ZnBiO2F in P4mm (at 300 K) was studied in r2SCAN+rVV10, where its 50% thermal conductivity accumulation frequency equals 46 cm^-1 and its 90% thermal conductivity accumulation frequency equals 374 cm^-1. Electrons in ZnGe2F6 in C2/c was studied in HSE06 with spin–orbit coupling, where its thermoelectric power (TEP) at 900 K with doping of 1e+18 per cubic centimetre equals -811 μV/K, its thermoelectric power (TEP) at 900 K with doping of 1e+19 per cubic centimetre equals -612 μV/K, its thermoelectric power (TEP) at 900 K with doping of 1e+20 per cubic centimetre equals -414 μV/K and its thermoelectric power (TEP) at 900 K with doping of 1e+21 per cubic centimetre equals -213 μV/K. MgCdZn2S4 in I-42m was studied in DFT (r2SCAN), where its average LO phonon energy equals 42 meV. Within r2SCAN with spin–orbit coupling, free holes in AlTaO4 (aluminum tantalum oxide) in C2/m is found to have a (PF/τ)_max (300 K) of 13 ×10¹⁰ W/(m K² s), a (PF/τ)_max (600 K) of 24 ×10¹⁰ W/(m K² s) and a (PF/τ)_max (900 K) of 29 ×10¹⁰ W/(m K² s). Within r2SCAN+rVV10, K2NaAlAs2 (potassium sodium aluminum arsenide) in Ibam is found to have an energy above hull (E_hull) of 0.0 meV per atom, an energy of cohesion of 2.87 eV per atom and a mass density of 2.89 g cm⁻³. Measurements on it find a density of 2.85 g/cm³ (orthorhombic, X-ray density). Free holes in hexagonal ZnS was studied in HSE06 with spin–orbit coupling, where its thermoelectric power (TEP) at 900 K with doping of 1e+20 per cubic centimetre equals 330 μV/K. Electrons in the conduction band of Nd-Ag-Pb compound NdAgPb in P63mc was studied in r2SCAN with spin–orbit coupling (remark: The undoped crystal's own electrons and holes change the coefficient by 10 μV/K or more up to 10²¹ per cm³ at 300 K, up to 10²¹ at 600 K and up to 10²¹ at 900 K, and the second set's often at heavier doping and lower temperature too. Those values hang on the overlap, and on giving electrons and holes the same relaxation time. r2SCAN can close a real gap. In the DFT code and without spin-orbit coupling, HSE06 gives these bands no gap), where its thermoelectric power (TEP) at 300 K with doping of 1e+18 per cubic centimetre equals -21 μV/K, its thermoelectric power (TEP) at 300 K with doping of 1e+19 per cubic centimetre equals -22 μV/K, its thermoelectric power (TEP) at 300 K with doping of 1e+20 per cubic centimetre equals -23 μV/K and its thermoelectric power (TEP) at 300 K with doping of 1e+21 per cubic centimetre equals -24 μV/K. Within DFT (r2SCAN), podlesnoite (BaCa2C2O6F2) (remark: without LO-TO splitting) is found to have a highest phonon wavenumber at q = 0 (without LO–TO splitting) of 1582 cm^-1. Mg2BO3F in Pnma was studied in DFT (r2SCAN), where its lattice vibrational free energy at 50 K equals 91 meV per atom, its lattice vibrational free energy at 100 K equals 91 meV per atom, its lattice vibrational free energy at 200 K equals 85 meV per atom, its lattice vibrational free energy at 298 K equals 74 meV per atom, its lattice vibrational free energy at 600 K equals 7 meV per atom and its lattice vibrational free energy at 1000 K equals -133 meV per atom. Within r2SCAN+rVV10 and r2SCAN, K3NbS4 in Pnma is found to have a centre of the most intense infrared absorption band of 440 cm^-1, an integrated intensity of the strongest infrared absorption band of 464 km/mol, a total IR intensity of 1767 km/mol and a highest polar LO phonon frequency of 472 cm^-1. Within DFT (r2SCAN), HfNb3O6 (hafnium niobium oxide) in R-3 is found to have an electronic contribution to the dielectric constant of 6.16, an ionic dielectric constant ε_ion of 6.90, an index of refraction of 2.48, an optical birefringence of 0.060, a below-gap reflectance of 0.181 and an electronic contribution to the polarizability of 21.1 Å³ per formula unit. Within HSE06 with spin–orbit coupling, free holes in Ca2GaNbO6 (calcium gallium niobium oxide) in C2/m is found to have a (PF/τ)_max (300 K) of 11 ×10¹⁰ W/(m K² s), a (PF/τ)_max (600 K) of 28 ×10¹⁰ W/(m K² s) and a (PF/τ)_max (900 K) of 43 ×10¹⁰ W/(m K² s). Ge7F16 in Cc was studied in r2SCAN+rVV10 and r2SCAN, where its stiffness coefficient c44 equals 16.1 GPa, its stiffness coefficient c55 equals 16.8 GPa, its stiffness coefficient c66 equals 9.7 GPa, its stiffness coefficient c15 equals -2.5 GPa, its stiffness coefficient c25 equals -0.6 GPa and its stiffness coefficient c35 equals 2.0 GPa. Y3SbO3 in C2/m was studied in r2SCAN with spin–orbit coupling (remark: The undoped crystal's own electrons and holes change the coefficient by 10 μV/K or more up to 10¹⁸ per cm³ at 600 K and up to 10¹⁹ at 900 K, and the second set's often at heavier doping and lower temperature too. Those values hang on the gap, and on giving electrons and holes the same relaxation time. r2SCAN usually makes a gap too narrow. HSE06 gives these bands a gap of 0.95 eV), where its intrinsic electrical conductivity in the most conductive direction divided by the relaxation time at 600 K equals 0.097 ×10¹⁸ per Ω m s, its intrinsic electrical conductivity in the most conductive direction divided by the relaxation time at 900 K equals 1.4 ×10¹⁸ per Ω m s, its relaxation-time-normalized conductivity at 600 K (undoped, second-highest principal value) equals 0.0076 ×10¹⁸ per Ω m s, its relaxation-time-normalized conductivity at 900 K (undoped, second-highest principal value) equals 0.091 ×10¹⁸ per Ω m s, its smallest principal value of intrinsic σ/τ at 600 K equals 0.0025 ×10¹⁸ per Ω m s and its smallest principal value of intrinsic σ/τ at 900 K equals 0.032 ×10¹⁸ per Ω m s. Cr2Se3S in P3m1 was studied in hybrid DFT (HSE06), where its electronic contribution to the dielectric constant equals 27.5, its index of refraction equals 5.24, its optical birefringence equals 3.408, its below-gap reflectance equals 0.462 and its electronic contribution to the polarizability equals 25.1 Å³ per formula unit. AlCr5Se8 in F-43m was studied in r2SCAN and HSE06, where its stiffness coefficient c11 equals 112 GPa, its stiffness coefficient c12 equals 60.2 GPa and its stiffness coefficient c44 equals 38.0 GPa. Within DFT (r2SCAN), CaInF3 (calcium indium fluoride) in R3m (at 300 K) is found to have a 50% thermal conductivity accumulation frequency of 38 cm^-1 and a 90% thermal conductivity accumulation frequency of 211 cm^-1. Within HSE06 with spin–orbit coupling, electrons in the conduction band of SnCuYSe2S in Cmcm is found to have a (PF/τ)_max (300 K) of 28 ×10¹⁰ W/(m K² s), a (PF/τ)_max (600 K) of 54 ×10¹⁰ W/(m K² s) and a (PF/τ)_max (900 K) of 72 ×10¹⁰ W/(m K² s). Electrons in LiSi2B in P42/nmc was studied in r2SCAN with spin–orbit coupling, where its thermoelectric power (TEP) at 600 K with doping of 1e+18 per cubic centimetre equals -724 μV/K, its thermoelectric power (TEP) at 600 K with doping of 1e+19 per cubic centimetre equals -526 μV/K, its thermoelectric power (TEP) at 600 K with doping of 1e+20 per cubic centimetre equals -331 μV/K and its thermoelectric power (TEP) at 600 K with doping of 1e+21 per cubic centimetre equals -150 μV/K. Within HSE06 with spin–orbit coupling, holes in 3R-ZrCl2 in R3m is found to have a thermoelectric power (TEP) at 900 K with doping of 1e+18 per cubic centimetre of 683 μV/K, a thermoelectric power (TEP) at 900 K with doping of 1e+19 per cubic centimetre of 492 μV/K, a thermoelectric power (TEP) at 900 K with doping of 1e+20 per cubic centimetre of 295 μV/K and a thermoelectric power (TEP) at 900 K with doping of 1e+21 per cubic centimetre of 111 μV/K. Ba2SrGa2As4 (barium strontium gallium arsenide) in C2/m was studied in HSE06 with spin–orbit coupling, where its carrier concentration n = p in the undoped material at 300 K equals 4e+15 cm⁻³, its carrier concentration n = p in the undoped material at 600 K equals 9.2e+17 cm⁻³ and its carrier concentration n = p in the undoped material at 900 K equals 7.6e+18 cm⁻³. Within HSE06 with spin–orbit coupling, free holes in ordered Hg0.5Zn0.5S in P-4m2 is found to have a (PF/τ)_max (300 K) of 8.4 ×10¹⁰ W/(m K² s), a (PF/τ)_max (600 K) of 30 ×10¹⁰ W/(m K² s) and a (PF/τ)_max (900 K) of 60 ×10¹⁰ W/(m K² s). Cu2Al6O5(BO3)4 in Cm was studied in DFT (r2SCAN), where its rms atomic displacement of copper per Cartesian direction at 0 K equals 0.046 Å, its rms atomic displacement of aluminum per Cartesian direction at 0 K equals 0.043 Å, its rms atomic displacement of boron per Cartesian direction at 0 K equals 0.050 Å and its rms atomic displacement of oxygen per Cartesian direction at 0 K equals 0.053 Å. Within r2SCAN+rVV10, PdSe6Br2 in P-1 (at 300 K) is found to have a median speed of heat-carrying phonons along the highest-κ direction of 1.5 km s⁻¹ and a median relaxation time of heat-carrying phonons along the highest-κ direction of 7.1 ps.